First-principles data

formula; symmetry; functional; formation energy per atom [eV atom⁻¹]
PdCr2O6; Pnnm; r2SCAN; -1.57
RhAsSe; Pbca; r2SCAN; -0.66
Hg2SnSe4; I-4; r²SCAN+rVV10; -0.32
LaGaTe2; P2_1/m; r²SCAN+rVV10; -1.26
KCuZnTe2; Cm; r²SCAN+rVV10; -0.62
PdPtGe; P4/nmm; r2SCAN; -0.46
SrAgTeF; P4/nmm; r²SCAN+rVV10; -2.17
Y3Cu2Ga; P-3m1; r2SCAN; -0.37